Computed values

Compound & Space group & Method & Result \\
\hline
cubic Co4SrAs12 & Im-3 & r2SCAN & plasma energy 2.42 eV; rms electron group velocity at E_F 3.32 ×10⁵ m/s; λ × ρ_0 29.8 ×10⁻¹⁶ Ω m²; degree of spin polarization of the current 100 % \\
CsAg2BiCl6 & R3 & r2SCAN+rVV10 shifted to the HSE06 gap & optical absorption edge at 1 μm⁻¹ (direct transitions only) 4.07 eV; theoretical absorption edge offset above E_g 0.24 eV; optical absorption edge at 10 μm⁻¹ (direct transitions only) 4.36 eV; α_direct at λ = 589 nm 0.00 per μm; theoretical maximum power conversion efficiency of a 0.5 μm thick solar cell from direct absorption 0.0 % \\
cubic Bi3TlF10 & Fm-3m & r2SCAN shifted to the HSE06 gap & optical absorption edge at 10 μm⁻¹ (direct transitions only) 5.88 eV; α_direct at λ = 589 nm 0.00 per μm; theoretical maximum power conversion efficiency of a 0.5 μm thick solar cell from direct absorption 0.0 % \\
tetragonal Co2WTi3 & P4/mmm & r2SCAN & Fermi-level density of states g(E_F) in the presence of SOC 0.73 per eV per atom; E_coh with spin-orbit coupling 5.36 eV atom⁻¹ \\